First-principles data

DFT-r2SCAN predicts that Cu3Sn [Pmmn] (D0a, b < c < a, uniaxial tension along [001], other stresses relaxed) has a min. Cu-Cu distance at max. stress (neighbors defined at zero strain) of 2.51 Å, a largest separation of initially neighboring copper atoms at the highest stress reached of 3.59 Å, a shortest Cu–Sn bond length at peak stress among bonds present in the unstrained crystal of 2.7 Å and a max. Cu-Sn interatomic distance at max. stress (zero-strain neighbor list) of 3.15 Å.